Simulation summary

crystal  system  method  remark  result
transition state in the aqueous oxidation of the Si-Si bond of SiH2F-SiH3 (a cluster model of silicon) by H2O2 with HCl  3 further explicit waters, etchant at 1 mol/L, its parts already together, one-step oxidation; at this point: 3 Si-O bonds form, Si-Si breaks, O-O breaks and 2 H transfers  ωB97M-V/SMD//B3LYP-D4  -  Si-Si Wiberg bond order (bond to the leaving group) 0.76; intrinsic atomic orbital charge on the central Si 1.02 e; intrinsic atomic orbital charge on the leaving Si 0.35 e
second transition state in the aqueous oxidation of the Si-Si bond of SiH-Si at a corner of a ten-atom cage cut from silicon and capped with H, as on a (111) face (a cluster model of silicon) by H2O2 with NH3  3 further explicit waters, etchant at 1 mol/L, its parts already together, multistep oxidation; at this point: Si-O forms, Si-Si breaks and O-O breaks  ωB97M-V/SMD//B3LYP-D4  -  Si-Si Wiberg bond order (bond to the leaving group) 0.63; intrinsic atomic orbital charge on the central Si -0.07 e; intrinsic atomic orbital charge on the leaving Si 0.61 e; Si-O Wiberg bond order (forming bond) 0.12
first transition state in the aqueous cleavage of the Si-Si bond of SiF3-SiH2CH3 (a cluster model of carbon-doped silicon) by OH⁻  3 further explicit waters, etchant at 1 mol/L, associative path; at this point: Si-O forms and 2 H transfers  ωB97M-V/SMD//B3LYP-D4  -  Si-Si Wiberg bond order (bond to the leaving group) 0.92; intrinsic atomic orbital charge on the central Si 1.63 e; intrinsic atomic orbital charge on the leaving Si 0.58 e; Si-O Wiberg bond order (forming bond) 0.17
first transition state in the aqueous oxidation of the Si-Si bond of SiH2(OH)-SiH3 (a cluster model of silicon) by H2O2 with F⁻  3 further explicit waters, etchant at 1 mol/L, its parts already together, multistep oxidation; at this point: Si-O forms and H transfer  ωB97M-V/SMD//B3LYP-D4  the vibrations don't confirm a saddle  Si-Si Wiberg bond order (bond to the leaving group) 0.96; intrinsic atomic orbital charge on the central Si 0.86 e; intrinsic atomic orbital charge on the leaving Si 0.34 e; Si-O Wiberg bond order (forming bond) 0.15